Formula, Space group, Case, Functional, Calculated bandgap [eV]
Pb₂TaO₄, I4/mmm, at 2 GPa, HSE12, 0.00